Calculations on rhombohedral (R3m) InGaZnO<sub>4</sub> in which 4% of the In is replaced by Zr ([Zr] = 4.9×10²⁰ cm⁻³) (host crystal with unmixed Ga and Zn layers at its undoped r2SCAN lattice constants, regularly spaced neutral dopants, without spin-orbit effects) with DFT (r2SCAN) (remark: the same calculation in HSE06 missed its lab check) yield a calculated shift in band-gap energy when the undoped host is given as many electrons, balanced by a uniform positive background charge of -0.001 eV, a blue shift of the absorption edge of the undoped host at the same electron concentration in jellium of 0.795 eV, an electron optical mass in the jellium-doped pure host at equal carrier density of 0.354 mₑ and a bare plasma energy of the jellium-doped host at the same electron density of 1.38 eV. With DD-PBE0 on HSE06 geometries, we obtain for the complex formed by Ga-site Ge and Ga-site Fe (GeGa–FeGa) in β-gallium sesquioxide (charge 0, spin 2, on the Ga site with 4 O at a mean 1.84 Å and the Ga site with 6 O at a mean 2.00 Å, about C1 symmetry, nucleus: O with 3 Ga at 1.84 to 2.02 Å and 1 Fe at 2.19 Å, 2.19 Å from the atom with the most spin) an isotropic hyperfine interaction with the oxygen-17 nucleus of -9.82 MHz, a ¹⁷O dipolar hyperfine coupling T (A∥ = a<sub>iso</sub> + 2T) of -1.88 MHz and a net spin within the atom's Voronoi cell of 0.034 electrons. With DFT (r2SCAN), we obtain for Ni on Si's site in ZrSi2 (Cmcm) (the lowest of the inequivalent sites) (remark: not checked against measurements) a solution energy of Ni relative to bulk Ni and bulk Si of -0.14 eV. Calculations on initially bare bixbyite Y2O3(111), after replacing 0.5 O per nm² by 2 Br each (1.94 nm² cell) with HSE06//r2SCAN+rVV10 yield a vacuum level offset between the modified and unmodified surfaces (modified minus unmodified), referenced to the bulk-like region of the slab of 0.40 eV. With RPBE on rescaled r2SCAN geometries, we obtain for a freestanding 1.17 nm (110) film of columbium (Im-3m) (5 layers of atoms, upper face decorated with ordered fluorine adatoms at an areal density of 6.4 nm⁻²) (remark: not checked against measurements) an E<sub>ads</sub> per F atom (vs. ½ F<sub>2</sub>, negative = exothermic, ZPE excluded) of -4.32 eV. Calculations on the complex formed by H at an interstitial site and Si-site P (H<sub>i</sub>–P<sub>Si</sub>) in zircon-type ZrSiO<sub>4</sub> (charge -1, spin 1/2, about C1 symmetry, nucleus: O with 1 Si at 1.61 Å and 2 Zr at 2.20 to 2.22 Å, 2.22 Å from the atom with the most spin) with r2SCAN on HSE06 geometries (remark: this charge is never the stable one; in a test radical the isotropic part was over 25% off the all-electron value) yield an isotropic hyperfine interaction with the oxygen-17 nucleus of 2.00 MHz and a ¹⁷O dipolar hyperfine coupling T (A∥ = a<sub>iso</sub> + 2T) of -0.86 MHz. Calculations on an unsupported (101) nanosheet comprising 6 cationic layers of t-Hf<sub>0.5</sub>Zr<sub>0.5</sub>O<sub>2</sub> (P42/nmc) (indexed on a 3.6 × 3.6 × 5.2 Å cell, Hf and Zr in alternate planes, with 2 H2O taken up on each face, doped with 1 Ti for Hf per 45 Å² cell, dopants in the middle layers) with LDA on r2SCAN+rVV10 geometries (remark: not checked against measurements; the doped film is only metastable; sensitive to the arrangement of H; its sign can depend on which middle layer the dopants took) yield a Δ(ΔE<sub>vac</sub>) on doping (higher minus lower vacuum-level face of the undoped film) of -0.02 eV. With RPBE//rev-vdW-DF2, we obtain for the reaction AlH(CH3)2* → AlH(CH3)* + CH3* on Al/Ni-terminated NiAl(110) precovered with 2.4 dmap per nm² (1.64 nm² cell, dmap: 1-dimethylamino-2-propoxide) (remark: the layer has a lower arrangement that the search missed; it binds differently on the clean surface; the clean surface's cell may differ in width) a ΔE<sub>TS</sub> relative to the clean surface (gas-phase reference for both) of 0.28 eV. Calculations on the complex formed by Hf-site Sc and O-site N (ScHf–NO) in ferroelectric orthorhombic hafnium(IV) oxide (ground-state structure at each charge state q) with hybrid DFT (HSE06) (remark: the supercell may bias an open shell's anisotropy; not checked against measurements) yield a lowest eigenvalue of the elastic dipole tensor in charge state +1, with the Fermi level at the VBM (positive for lattice expansion) of 0.1 eV, a second-largest principal value of the elastic dipole tensor P<sub>ij</sub> at q = +1 with the Fermi level at the valence band edge (positive sign for expansion) of 6.6 eV and an elastic dipole tensor, max. principal value (q = +1, E<sub>F</sub> at VBM, > 0 for expansion) of 12.4 eV. Calculations on Na diffusing by the vacancy mechanism in osmium (P6<sub>3</sub>/mmc) (on the Os sublattice, in a pair with one Os vacancy) with optB86b-vdW on r2SCAN geometries (remark: the same calculation in r2SCAN missed its lab check on differences between solutes) yield an intrinsic diffusion activation energy (equilibrium vacancies) of 5.79 eV and an activation energy for diffusion with a frozen-in vacancy concentration of 2.49 eV. With DFT (r2SCAN), we obtain for a Ga atom (with a share of the trapped electrons; neighbours O at 1.83, 1.85 and 1.85 Å; nearest metal In at 2.79 Å; 1.63 Å from the defect) at an O vacancy with one H 4.3 Å away (charge -1; as H on metal; the missing O was bonded to 1 In and 2 Ga; the metals nearest to the vacant site are Ga at 1.6 Å, Ga at 1.7 Å, In at 1.8 Å, Ga at 2.7 Å and Ga at 4.2 Å) in amorphous indium gallium oxide with an atomic In:Ga ratio of 1:1 (remark: not checked against measurements; a learned potential made the glass; metals trap two of the electrons, and in HSE06 such forms are almost never as stable as charge +1; without the cell's charged background, about 0.2 eV higher per unit of positive charge; with the core hole its sign may differ) a Ga 1s XPS binding energy shift (initial-state approximation) referenced to the mean of all Ga sites in the defect-free film of 0.01 eV and a change in the atom's initial-state Ga 1s binding energy on introducing the defect of 0.34 eV. Calculations on gaseous Si(OMe)4 (name: tetramethoxysilane) with G0W0@ωB97X-D3(BJ)//ωB97X-D3(BJ) yield an E<sub>B</sub> of occupied level 1 (numbered from the HOMO, degenerate levels grouped) of 10.9 eV, an E<sub>B</sub> of occupied level 2 (numbered from the HOMO, degenerate levels grouped) of 11.1 eV, an E<sub>B</sub> of occupied level 3 (numbered from the HOMO, degenerate levels grouped) of 11.5 eV, an E<sub>B</sub> of occupied level 4 (numbered from the HOMO, degenerate levels grouped) of 11.8 eV, an E<sub>B</sub> of occupied level 5 (numbered from the HOMO, degenerate levels grouped) of 12.3 eV and an E<sub>B</sub> of occupied level 6 (numbered from the HOMO, degenerate levels grouped) of 12.4 eV. With RPBE//r2SCAN+rVV10, we obtain for the removal of one surface atom as H2O(g) on rearranged form of amorphous SiO2 with free OH, after adsorbing 2.8 HF per nm² (1.45 nm² cell) (remark: not checked against measurements; a rebuilt layer, which a real surface needn't reach; an upper bound; one patch of a glass that a learned potential made) an energy cost of removal at the easiest site found, with any ligands abstracted from the surface of 0.33 eV. Calculations on an O atom (bonded to 2 In and 2 Zn; 2.78 Å from the defect) at an O vacancy holding two H (charge 0; as two H on metals; the missing O was bonded to 1 In and 3 Zn; nearest metals In at 2.0 Å, Zn at 2.1 Å, Zn at 2.1 Å, Zn at 2.3 Å and In at 3.3 Å) in amorphous indium zinc oxide with an atomic In:Zn ratio of 1:3 with HSE06 on r2SCAN geometries (remark: such values missed their lab check; a learned potential made the glass) yield a ¹⁷O quadrupole coupling C_Q (eQV_zz/h) of 2.20 MHz. With DFT (r2SCAN), we obtain for In on Zn's site next to a vacancy of Se in zinc-blende ZnSe (F-43m) (in its lowest form at each charge) (remark: the pair may not be bound; not checked against measurements) a lowest eigenvalue of the elastic dipole tensor in charge state +3, with the Fermi level at the VBM (positive for lattice expansion) of 16.3 eV, a second-largest principal value of the elastic dipole tensor P<sub>ij</sub> at q = +3 with the Fermi level at the valence band edge (positive sign for expansion) of 16.9 eV and an elastic dipole tensor, max. principal value (q = +3, E<sub>F</sub> at VBM, > 0 for expansion) of 16.9 eV. With DFT (r2SCAN), we obtain for an O atom (bonded to 3 In; 3.22 Å from the defect) at interstitial H (charge -1; as H on metal; nearest metals Zn at 1.7 Å, In at 1.8 Å, In at 2.8 Å, In at 2.8 Å and Ga at 3.4 Å) in amorphous In-Ga-Zn-O (In:Ga:Zn = 3:1:2) (remark: not checked against measurements; a learned potential made the glass; usually not the lowest form at this charge; without the cell's charged background, about 0.2 eV higher per unit of positive charge; with the core hole its sign may differ) an O 1s XPS binding energy shift (initial-state approximation) referenced to the mean of all O sites in the defect-free film of -0.64 eV and a change in the atom's initial-state O 1s binding energy on introducing the defect of 0.07 eV. With rev-vdW-DF2, we obtain for the decomposition of adsorbed CH<sub>3</sub>CH(CH<sub>2</sub>)CH<sub>3</sub> to adsorbed CH<sub>3</sub>C(CH<sub>2</sub>)CH<sub>3</sub> and adsorbed H on aluminum-terminated Al<sub>3</sub>Ta(110) with 17.2 preadsorbed aluminum atoms per square nanometer (1.4 nm² of surface per periodic cell) (remark: this method missed its lab check on clean surfaces' barriers; it binds differently on the clean surface) a ΔE<sub>TS</sub> relative to the clean surface (gas-phase reference for both) of 0.37 eV. Calculations on CH<sub>3</sub>CH(CH<sub>3</sub>)OH* dissociation to CH<sub>3</sub>C(CH<sub>3</sub>)OH* + H* on F/Mo(110) with 10.7 F atoms/nm² (1.12 nm² of surface per periodic cell) with harmonic transition-state theory on rev-vdW-DF2 (remark: this method missed its lab check on clean surfaces' barriers; the layer has a lower arrangement that the search missed; the barrier may be too high, as the path starts above the reactants' lowest state; the barrier may be too low, as DFT didn't follow the whole path; any barrier to entering the layer is left out; may be too fast, as any rise to the separated fragments isn't counted) yield a log10 of the reactive sticking coefficient at 300 °C, neglecting site blocking by the layer of -4.6. Calculations on Ge randomly substituted for Al in scandium trialuminide (Pm-3m) (8% of Al sites, equivalent to 5.8 per 100 total lattice sites) with DFT (PBEsol) yield an atomic RMSD from ideal lattice sites of 0.04 Å and a largest principal strain against the perfect crystal at equal volume, in any cell, uncertain by up to 2 points of 0.2 %. Calculations on the band of the rock of GeH2 bonded to Ge (mixed with the wag of H bonded to Ge and Si; rock of GeH2 bonded to two Ge; one mode per cell) at the reacting site after the step Ge2H6(g) → Ge2H5* + H* (at the two atoms of one dimer (bare Si and bare Ge)) on bare Si(001)-2×1 (cell covering 2.4 square nanometres) with DFT (PBEsol) (remark: the product may have lower forms) yield a harmonic normal-mode frequency of 413 cm^-1. With DFT (r2SCAN), we obtain for an O atom (neighbours Ga at 1.85 Å (which has 4 O), Zn at 2.07 Å (5 O), In at 2.09 Å (5 O); 2.43 Å from the defect) at an O vacancy (charge +2; the missing O was bonded to 1 In and 2 Ga; nearest metals Ga at 2.4 Å, In at 2.5 Å, Ga at 2.5 Å, Zn at 2.9 Å and Zn at 3.3 Å) in amorphous In-Ga-Zn-O (In:Ga:Zn = 1:3:2) (remark: not checked against measurements; a learned potential made the glass; without the cell's charged background, about 0.2 eV higher per unit of positive charge; with the core hole its sign may differ) an O 1s XPS binding energy shift (initial-state approximation) referenced to the mean of all O sites in the defect-free film of 0.15 eV and a change in the atom's initial-state O 1s binding energy on introducing the defect of -0.58 eV. Calculations on V_O close to the interface in SiO<sub>2</sub>/Si(001) model 3 (distance from interface 1 into the amorphous SiO<sub>2</sub>: 0.4 Å) with hybrid DFT (HSE06) (remark: one site in one model; a metastable level; this method missed its lab check) yield a (+2/+1) charge transition level above the Si VBM of 0.27 eV. Calculations on a Zn atom (bonded to 4 O at 1.92 to 2.15 Å) in amorphous In-Ga-Zn-O (In:Ga:Zn = 5:1:6) (defect-free, melt-quenched sample 7) with HSE06 on r2SCAN geometries (remark: such values missed their lab check; a learned potential made the glass) yield a ⁶⁷Zn C_Q of -24.0 MHz. Calculations on the reaction CH2C(O)CHCO* + O* → CHC(O)CHCO* + OH* on Rh(100) with harmonic transition-state theory on r2SCAN+rVV10//rev-vdW-DF2 (remark: the same calculation in rev-vdW-DF2 missed its lab check on barriers) yield a log10 of the forward reaction rate per site in s⁻¹ at unit coverages and 200 °C of -1.0, a log10 of the forward reaction rate per site in s⁻¹ at unit coverages and 300 °C of 1.3, a log10 of the forward reaction rate per site in s⁻¹ at unit coverages and 400 °C of 3.0 and a log10 of the reverse reaction rate per site in s⁻¹ at unit coverages and 300 °C of 4.7. With DFT (r2SCAN), we obtain for an O atom (bonded to 1 In and 2 Ga; 2.90 Å from the defect) at an O vacancy (charge +2; the missing O was bonded to 3 Ga; nearest metals Ga at 1.6 Å, Ga at 2.3 Å, Ga at 3.0 Å, Ga at 3.2 Å and Ga at 3.3 Å) in amorphous In-Ga-Zn-O (In:Ga:Zn = 1:4:1) (remark: not checked against measurements; a learned potential made the glass; includes a lasting rearrangement of the glass; without the cell's charged background, about 0.2 eV higher per unit of positive charge; with the core hole its sign may differ) an O 1s XPS binding energy shift (initial-state approximation) referenced to the mean of all O sites in the defect-free film of 0.01 eV and a change in the atom's initial-state O 1s binding energy on introducing the defect of 0.01 eV. Calculations on an O atom (bonded to 2 Ga and 1 Zn at 1.83 to 2.03 Å) (the lower in coupling of 2 such) in amorphous gallium zinc oxide with an atomic Ga:Zn ratio of 1:2 (defect-free, melt-quenched sample 6) with HSE06 on r2SCAN geometries (remark: such values missed their lab check; a learned potential made the glass) yield a ¹⁷O quadrupole coupling C_Q (eQV_zz/h) of 5.91 MHz. Calculations on an O atom (bonded to 3 In and 1 Ga; 3.22 Å from the defect) at an O vacancy (charge 0; the missing O was bonded to 3 In and 1 Ga; nearest metals In at 2.0 Å, In at 2.1 Å, In at 2.1 Å, Ga at 2.3 Å and Ga at 4.0 Å) in amorphous indium gallium oxide with an atomic In:Ga ratio of 2:1 with HSE06 on r2SCAN geometries (remark: such values missed their lab check; a learned potential made the glass; it may ionize in a larger cell) yield a ¹⁷O quadrupole coupling C_Q (eQV_zz/h) of -2.38 MHz. Calculations on the reaction Ru(CH3)Cp(CO)2* → Ru(CH3)Cp(CO)* + CO* on Ru(0001) precovered with 10.1 O per nm² (1.59 nm² of surface per periodic cell) with optB88-vdW//rev-vdW-DF2 (remark: the same calculation in rev-vdW-DF2 missed its lab check on clean surfaces' barriers) yield an E<sub>a</sub> from the adsorbed reactant of 0.18 eV, an apparent activation energy relative to the gas-phase reactant of -1.02 eV and a ΔE<sub>TS</sub> relative to the clean surface (gas-phase reference for both) of 1.55 eV. With HSE06 (partly with r2SCAN force constants) + T-matrix, we obtain for interstitial Mg in C (Fd-3m) (charge +2) (remark: not checked against measurements; from a small supercell, whose images affect the defect strongly) a lowest resonant phonon-scattering frequency, sharp or broad, from the scattering phase shifts of 12 THz. Calculations on Zr(CH3C(CH2)CH3)CpCl2 adsorbed on Al-terminated D023-ZrAl3(110) with r2SCAN+rVV10//rev-vdW-DF2 (remark: the same calculation in rev-vdW-DF2 missed its lab check; a bond is so stretched that an adsorbate may be little more than its pieces; some starts fell apart, so it may be short-lived) yield a formation energy relative to Zr(s), CH<sub>4</sub>(g), HCl(g) and H<sub>2</sub>(g) of 4.06 eV. Calculations on an SnS-type monolayer of SnGeS2 (Ge and S above, Sn and S below) (relaxed from a polar start) with DFT (r2SCAN) (remark: not checked against measurements) yield an absolute VBM position (referenced to the vacuum above) of -5.459 eV and an E<sub>CBM</sub> − E<sub>vac</sub> (top side) of -3.732 eV. Calculations on a Ga atom (bonded to 4 O at 1.82 to 1.87 Å) in amorphous In-Ga-Zn oxide (In:Ga:Zn = 3:2:1) (defect-free, quenched sample 7) with DFT (r2SCAN) (remark: such values missed their lab check; a learned potential made the glass; the sign means little, as η is near 1) yield a ⁷¹Ga quadrupolar coupling constant C_Q of 11.4 MHz and an asymmetry parameter of the nuclear quadrupole interaction of 0.92.